Calculated properties

## gas-phase dissociative electron attachment e⁻ + Y(NMe2)2(OH) → Y(NMe2)2⁻ + OH
CCSD(T)//ωB97X-D3(BJ) results
remark: not checked against measurements
thermodynamic threshold energy at 0 K: 4.50 eV

## gas-phase dissociative ionization e⁻ + Al(CH2Ph)Cl2 → AlCl2 + CH2Ph⁺ + 2 e⁻
CCSD(T)//ωB97X-D3(BJ) results
remark: not checked against measurements
thermodynamic threshold energy at 0 K: 10.27 eV